Simulation summary

We ran r2SCAN+rVV10 on a single Si adatom on α-quartz SiO2(0001) with 9.7 geminal silanols per nm² (remark: not checked against measurements) and found that its adsorption energy from the free atom, in one structure with a surface group's bond to H opened is -3.617 eV.